| formula | symmetry | theory | cell volume per atom [Å³ per atom] |
|---|---|---|---|
| RbSc2OTe2 | P4/mmm | r²SCAN | 26.6 |
| monoclinic GeSi₁₅C₁₆ | Pm | HSE06+D3 | 10.2 |
| rhombohedral Ir₄Ge₃Sb₆Se₃ | R3̄ | r2SCAN+rVV10 | 22.8 |
| tetragonal ZnInGaSnN₄ | I4̄ | r²SCAN | 13.4 |
| orthorhombic BaSrTiO₄ | Pnma | r²SCAN | 14.4 |
| NbGa2Al | I-4m2 | r2SCAN+rVV10 | 15.6 |
| hexagonal La₂Th₃Ge₃C | P6₃/mcm | r²SCAN | 25.7 |
| triclinic Sr₁₆Ag₂Zr₃Ti₁₁O₄₆(O₂) | P1 | r2SCANh | 12.5 |